CaSn$_2$P$_2$ (space group R$\bar{3}$m) was studied in r2SCAN+rVV10, where its density equals 4.644 g/cm³, its mean distance to the nearest neighbour equals 2.739 Å and its mean distance from Sn to its 3 nearest neighbours equals 2.689 Å.
Neutral Y$_{Sn}$ in Y$_6$CoSn$_2$ (space group P31m) (pure-element reservoirs, 27-atom supercell) was studied in HSE06 (remark: doubtful: it includes the strain energy of another functional's geometry), where its formation energy equals 2.08 eV.
HfNb$_3$C$_2$N$_2$ (space group Cm) was studied in PET-MAD-S 1.6 (machine-learned potential), where its formation energy equals -1.13 eV per atom.
Neutral Bi$_{i}$ in BaRhBiO$_6$ (space group P312) (27-atom supercell) was studied in LDA, where its net spin moment of the cell equals 0.975 μB and its largest spin moment on one atom equals 0.200 μB.
Within HSE06, the (0001) surface plane of Sc$_6$Sn$_2$O (space group P$\bar{3}$m1) (20.4 Å thick layer) (remark: doubtful: it includes the strain energy of another functional's geometry) is found to have a surface energy of 1.24 J/m².
Within r2SCAN, a (0001) film of Rh$_2$Pd$_3$ (parent-cubic {111} orientation, with a thickness of about 11 Å) is found to have a work function of 5.29 eV.
ZrTiSn (space group P$\bar{6}$2m) was studied in r2SCAN, where its density of states within about 0.4 eV of the Fermi level equals 0.689 states/eV per atom.
Si$_{O}$ in rock salt BaO (1-in-27 replacement) was studied in r2SCAN, where its lattice constant a equals 5.593 Å, its mean distance from the doped site to its 6 nearest neighbours equals 3.058 Å and its change in volume per atom equals 2.655 %.